| Compound | Space group | Theory | Resistivity at 300 K [μΩ cm] | measured |
|---|---|---|---|---|
| Ag3O | P-31m, no. 162 | PBEsol | 36.8 | - |
| La3CuCl3 | Pm-3m | PBEsol | 122.5 | - |
| LaB6 | Pm-3m, no. 221 | r²SCAN | 7.1 | resistivity 15 μΩ cm (CaB6 type) |
| antiperovskite Ni3CdC | - | r²SCAN | 92.7 | - |
| TiTaC2 | R-3m, no. 166 | r²SCAN | 15.4 | - |
| Rh2IrZnAl2 | P-3m1 | r²SCAN | 2.9 | - |
| ScHfOs2 | Fm-3m | r²SCAN | 5.7 | - |
| NiAs-type TiAs | - | PBEsol | 37.5 | - |
| LiMgIrAl | F-43m, no. 216 | r²SCAN | 6.0 | - |
| NiCuAl2Si2 | P-4m2, no. 115 | PBEsol | 5.5 | - |
| Sc2CI | P63/mmc, no. 194 | r²SCAN | 66.6 | - |
| hexagonal WC | P-6m2, no. 187 | PBEsol | 11.0 | resistivity 19.157 μΩ cm (298 K) |